Calculated properties

## reaction Rh(EtCp)(chd)* → Rh(chd)* + (EtCp)* on Rh(211) precovered with 7.9 O per nm², 1.78 nm² cell, chd: 1,3-cyclohexadiene
harmonic transition-state theory on optB88-vdW//rev-vdW-DF2 results
remark: the same calculation in rev-vdW-DF2 missed its lab check on clean surfaces' barriers; a lower path may have been missed; may be too fast, as any rise to the separated fragments isn't counted
log10 of the reactive sticking coefficient at 300 °C, neglecting site blocking by the layer: 0.0

## monoclinic O2Zr, N–Ta defect pair (NO–TaZr), charge -1, spin 1/2, on the O site with 4 Zr at a mean 2.21 Å, about C1 symmetry, nucleus: Ta with 6 O at 2.06 to 2.26 Å and 1 N at 2.11 Å, part of the defect and with the most spin
hybrid DFT (HSE06) results
remark: transition-metal guests' couplings missed their lab check; much of the isotropic part may be the PAW potential's error; the PAW potential made test molecules' isotropic parts too large; the orbital term is left out, and may be large; the isotropic part lacks core polarization; in a test radical the isotropic part was over 25% off the all-electron value
isotropic hyperfine coupling constant of ¹⁸¹Ta: -381 MHz

## HfO2 in Pca21, Si on Hf's site next to Ti on Hf's site, charge -3, spin 3/2, about C1 symmetry, nucleus: Hf with 7 O at 2.09 to 2.19 Å, 3.91 Å from the atom with the most spin
PBEsol on HSE06 geometries results
remark: a state with opposed spins is lower; the ground state is unsure; the electron may be partly the host's own
integrated spin magnetization in the atom's Voronoi volume: 0.014 electrons

## Sb-substituted cubic SrTiO3 (Pm-3m) ([Sb] = 1.0×10²¹ cm⁻³, 6.25% of Ti sites), periodic dopants in charge state q = 0, undoped lattice parameters from r2SCAN, w/o SOC
LAK on r²SCAN geometries results
remark: the same calculation in HSE06 missed its lab check; forms that distort the whole host were lower
calculated Δ(EC − EV) of the pristine host with the same density n of jellium-compensated electrons: 0.090 eV
m*e,opt of the undoped host at matched carrier density with jellium compensation: 0.772 m_0
bare plasma frequency ωp of the dopant-free host with equally many electrons in jellium: 1.37 eV